According to r2SCAN, Er₂SbSe (space group R3̄m, no. 166) has a V/N of 27.9 Å³ per atom. According to PBEsol, In₃GaAl₂As₆ (indium gallium aluminum arsenide) (space group P3m1, no. 156) has a calculated bandgap of 0.00 eV.